Simulation summary

InGaWO$_6$ [P$\bar{3}$1c] was studied in HSE, where its calculated minimum vertical band gap equals 4.304 eV.